La4As2SeS (Imma); r²SCAN+rVV10; V/N 28.1 A^3/atom